Simulation summary

- Ca1 Mn1 O12 P4 (space group C2/c): r2SCAN+U electron effective mass m* 0.54 m_0
- F5 Fr2 Sc1 (space group P4/mmm): DFT-r2SCAN formation energy -3.6 eV atom⁻¹